Computed values

HSE06 run on Na3CrO4 (space group I-42m), (100) surface, 5.0 Å film finished: total magnetic moment per atom = 0.12 μ_B/atom
r²SCAN run on CrPdP, (10-10) film, about 11 Å thick, with Mn for the outermost Cr finished: total magnetic moment per atom = 1.18 μ_B/atom
PBEsol run on L21 UNi2In(1 1 0) surface, 6.8 Å film finished: total magnetic moment per atom = 0.42 μ_B/atom
r²SCAN run on K2NiF4-type K2CoF4(0 0 1) surface, 6.5 Å film finished: total magnetic moment per atom = 0.43 μ_B/atom
HISS run on Cs2Ni3S4 (space group Fmmm), (110) surface, 7.6 Å film finished: total magnetic moment per atom = 0.15 μ_B/atom
HLE16 run on MnPt2Se6 (space group C2/m) finished: total magnetic moment per atom = 0.33 μ_B/atom
r²SCAN run on NbNiSi2(1 0 0) surface (space group P4/nmm, #129), 8.9 Å film finished: total magnetic moment per atom = 0.15 μ_B/atom
HSE12s run on Nb2Pt, (101)-oriented slab, about 12 Å thick, with V for the outermost Nb finished: total magnetic moment per atom = 0.20 μ_B/atom
TM run on MnFeAl4 (space group P4/mmm) finished: total magnetic moment per atom = 0.16 μ_B/atom
PBEsol run on Cr3Al4 (space group I4/mmm), (100) surface, 4.5 Å film (remark: doubtful) finished: total magnetic moment per atom = 0.87 μ_B/atom
PBEsol run on Mn3Si(1 0 0) surface (space group Pmmn, #59), 6.1 Å film (remark: doubtful) finished: total magnetic moment per atom = 0.14 μ_B/atom
r²SCAN run on CoAu5In2 (space group Pm, #6) finished: total magnetic moment per atom = 0.24 μ_B/atom
BLYP run on Sc3Mn2IrSnGe2 (space group Amm2, #38) finished: total magnetic moment per atom = 0.67 μ_B/atom
r²SCAN run on Sr8Ir4CoPt3 (space group R3m, #160) finished: total magnetic moment per atom = 0.14 μ_B/atom
PBEsol run on HoAsO4 (space group I41/amd), (100) surface, 10.6 Å film finished: total magnetic moment per atom = 0.67 μ_B/atom
HSE06 run on AgMnSe2(11-20) surface (space group P-3m1, #164), 5.6 Å film finished: total magnetic moment per atom = 1.00 μ_B/atom